First-principles data

1. RuSi (Pm-3m), Si diffusion via vacancies, self-diffusion, chemical potentials bounded by the elemental phases or spontaneous vacancy formation, competing compounds not considered: RPBE on r2SCAN geometries (remark: the same calculation in r2SCAN missed its lab check; diffusion in real samples may be far faster) activation energy of diffusion with equilibrium vacancies (Ru-rich) 1.76 eV, activation energy of diffusion with equilibrium vacancies (Si-rich) 2.23 eV
2. Ta2C (P-3m1), Ti diffusion via vacancies, Ta-substitutional, in a pair with V_Ta, rich limits at Δμ_i = 0 or zero vacancy formation energy, whichever is reached first, without other compounds: PBEsol on r2SCAN geometries (remark: the same calculation in r2SCAN missed its lab check; diffusion in real samples may be far faster) activation energy of diffusion with equilibrium vacancies (Ta-rich) 8.90 eV, activation energy of diffusion with equilibrium vacancies (C-rich) 7.90 eV
3. Hf (P63/mmc), Ge diffusion via vacancies, occupying the Hf lattice site, associated with a missing Hf atom: RPBE on r2SCAN geometries (remark: the same calculation in r2SCAN missed its lab check on differences between solutes) activation energy of diffusion with equilibrium vacancies 2.84 eV, activation energy of diffusion at a fixed vacancy concentration 0.59 eV
4. Nb (Im-3m), Ca diffusion via vacancies, occupying the Nb lattice site, associated with a missing Nb atom: PBEsol on r2SCAN geometries (remark: the same calculation in r2SCAN missed its lab check on differences between solutes) activation energy of diffusion with equilibrium vacancies 2.81 eV, activation energy of diffusion at a fixed vacancy concentration -0.05 eV
5. Ru2Al3 (I4/mmm), Si migration by the vacancy mechanism, starting from Si on Ru's site and a vacancy of Ru, whose lowest pair has Si moved to Al's site, rich limits set by the pure elements or spontaneous vacancies, ignoring other compounds: PBEsol on r2SCAN geometries (remark: the same calculation in r2SCAN missed its lab check; may not be converged with the cell's size; an upper bound; diffusion in real samples may be far faster) activation energy of diffusion with equilibrium vacancies (Ru-rich) 4.46 eV, activation energy of diffusion with equilibrium vacancies (Al-rich) 2.78 eV
6. AlSc (Pm-3m), Ga diffusion via vacancies, Al-substitutional, in a pair with V_Al, rich limits at Δμ_i = 0 or zero vacancy formation energy, whichever is reached first, without other compounds: r2SCAN (remark: this method missed its lab check; the whole cell distorts, so it may depend on the cell's size; an upper bound; diffusion in real samples may be far faster) activation energy of diffusion with equilibrium vacancies (Sc-rich) 3.11 eV, activation energy of diffusion with equilibrium vacancies (Al-rich) 4.10 eV
7. W2C (P-31m), K diffusion via vacancies, W-substitutional, in a pair with V_W, rich limits at Δμ_i = 0 or zero vacancy formation energy, whichever is reached first, without other compounds: PBEsol on r2SCAN geometries (remark: the same calculation in r2SCAN missed its lab check; diffusion in real samples may be far faster) activation energy of diffusion with equilibrium vacancies (W-rich) 4.72 eV, activation energy of diffusion with equilibrium vacancies (C-rich) 4.61 eV
8. Mo3Si (Pm-3n), Sn migration by the vacancy mechanism, on Mo's site, paired with a vacancy of Mo, rich limits set by the pure elements or spontaneous vacancies, ignoring other compounds: RPBE on r2SCAN geometries (remark: the same calculation in r2SCAN missed its lab check; an upper bound; diffusion in real samples may be far faster) activation energy of diffusion with equilibrium vacancies (Mo-rich) 3.71 eV, activation energy of diffusion with equilibrium vacancies (Si-rich) 3.30 eV
9. TiC (Fm-3m), Sc diffusion via vacancies, Ti-substitutional, in a pair with V_Ti, rich limits at Δμ_i = 0 or zero vacancy formation energy, whichever is reached first, without other compounds: r2SCAN (remark: this method missed its lab check; an upper bound; a lower path may be missing; diffusion in real samples may be far faster) activation energy of diffusion with equilibrium vacancies (Ti-rich) 10.80 eV, activation energy of diffusion with equilibrium vacancies (C-rich) 10.00 eV
10. NiSi2 (Fm-3m), Cu diffusion via vacancies, Si-substitutional, in a pair with V_Si, rich limits at Δμ_i = 0 or zero vacancy formation energy, whichever is reached first, without other compounds: PBEsol on r2SCAN geometries (remark: the same calculation in r2SCAN missed its lab check; diffusion in real samples may be far faster) activation energy of diffusion with equilibrium vacancies (Ni-rich) 1.78 eV, activation energy of diffusion with equilibrium vacancies (Si-rich) 2.46 eV
11. TaN (P-62m), In migration by the vacancy mechanism, on Ta's site, paired with a vacancy of Ta, rich limits set by the pure elements or spontaneous vacancies, ignoring other compounds: r2SCAN (remark: this method missed its lab check; may not be converged with the cell's size; diffusion in real samples may be far faster) activation energy of diffusion with equilibrium vacancies (Ta-rich) 7.35 eV, activation energy of diffusion with equilibrium vacancies (N-rich) 4.65 eV
12. Al (Fm-3m), Rh diffusion via vacancies, occupying the Al lattice site, associated with a missing Al atom: r2SCAN (remark: this method missed its lab check on differences between solutes) activation energy of diffusion with equilibrium vacancies 2.26 eV, activation energy of diffusion at a fixed vacancy concentration 1.53 eV
13. VN (P-6m2), Pd diffusion via vacancies, at a V lattice site with a paired V vacancy, rich limits bounded by the pure elements or by spontaneously forming vacancies, no competing compounds included: PBEsol on r2SCAN geometries (remark: the same calculation in r2SCAN missed its lab check; a structure wasn't relaxed in its final electronic state; diffusion in real samples may be far faster) activation energy of diffusion with equilibrium vacancies (V-rich) 7.22 eV, activation energy of diffusion with equilibrium vacancies (N-rich) 4.46 eV
14. ZrN (Fm-3m), Rh diffusion via vacancies, Zr-substitutional, in a pair with V_Zr, rich limits at Δμ_i = 0 or zero vacancy formation energy, whichever is reached first, without other compounds: PBEsol on r2SCAN geometries (remark: the same calculation in r2SCAN missed its lab check; diffusion in real samples may be far faster) activation energy of diffusion with equilibrium vacancies (Zr-rich) 5.60 eV, activation energy of diffusion with equilibrium vacancies (N-rich) 2.63 eV
15. ZrB2 (P6/mmm), Os diffusion via vacancies, Zr-substitutional, in a pair with V_Zr, rich limits at Δμ_i = 0 or zero vacancy formation energy, whichever is reached first, without other compounds: RPBE on r2SCAN geometries (remark: the same calculation in r2SCAN missed its lab check; may not be converged with the cell's size; diffusion in real samples may be far faster) activation energy of diffusion with equilibrium vacancies (Zr-rich) 9.26 eV, activation energy of diffusion with equilibrium vacancies (B-rich) 6.27 eV
16. AuAl2 (Fm-3m), Ca migration by the vacancy mechanism, on Al's site, paired with a vacancy of Al, rich limits set by the pure elements or spontaneous vacancies, ignoring other compounds: optB86b-vdW on r2SCAN geometries (remark: the same calculation in r2SCAN missed its lab check; may not be converged with the cell's size; diffusion in real samples may be far faster) activation energy of diffusion with equilibrium vacancies (Au-rich) 1.53 eV, activation energy of diffusion with equilibrium vacancies (Al-rich) 2.19 eV